formula & symmetry & system & theory & remark & result \\
\hline
In2AlP3 & Cm & (010) surface, 12.2 Å thick layer & PET-OMat-S+D3(BJ) (machine-learned potential) & - & γ_surf 0.94 J/m^2 \\
TaNiAl2 & P4/mmm & (110) surface, 4.0 Å thick layer & r2SCAN+rVV10 & doubtful & electron work function 4.43 eV \\